Calculated properties

Formula	Case	Method	Remark	Result
interstitial oxygen near the interfaces of SiO2 with the two polar faces of GaN	5.1 Å into the GaN from interface 2, the N face, (000-1), of GaN against SiO2, bonded to 4 Ga at charge +2, bonded to 3 Ga at charge -2	HSE06	one site in one model; the defect moves or rebonds away from this site	net spin moment (charge state +1) 1 μB; length of the O atom's shortest bond, to Ga (charge state +1) 1.991 Å; intrinsic atomic orbital (IAO) charge of the O atom (charge state +1) -0.70 e; largest Hirshfeld spin of one atom, on N (charge state +1) 0.38 μB
180° domain wall of (100) orientation in ZrO2 in its polar orthorhombic Pca2_1 structure	tetragonal arrangement kept, polar layers translated by half a lattice period, biaxial strain -2% across the polar direction	HSE06 on r2SCAN+rVV10 geometries	not checked against measurements; the cell's two walls may interact; no true barrier, as the top lies below an end in this method	barrier for the whole wall to move one step (with oxygen staying in its cation tetrahedron) -4.4 mJ/m²
AgBiP2Se6 (monolayer, CuInP2S6-type)	P up, relaxed from a polar starting geometry	r2SCAN	the same calculation in r2SCAN+rVV10 missed its lab check; it has no polar well	height of the mobile cation above the layer's middle 0.08 Å
Si0.5Ge0.5(100), with OH on each dimer's Si and H on its Ge, on alternate sides of the row	F atom (bonded to Si of the surface; F-surface Si 1.61 Å; one of 2 alike) of reacted ClF3 (split into Cl (on Si) and 3 × F (on Si)), coverage 0.82 per nm²	r2SCAN ΔSCF on r2SCAN+rVV10 geometries	one random arrangement of the alloy; other products may be lower	core-level F 1s binding energy (from the vacuum level of the adsorbate-free surface, calibrated to one measured line) 689.47 eV